crystal & space group & method & energy of mixing from InGaAl2N4 and InScAl2N4 in the Pm structure [meV/atom] \\
\hline
In$_2$ScGaAl$_4$N$_8$ & Cm & DFT-LDA & 6.955 \\